crystal & symmetry & case & method & surface energy [J/m2] \\
\hline
thulium iron silicide (TmFe3Si2) & P6/mmm, #191 & (11-20) face & DFT-r2SCAN & 2.2 \\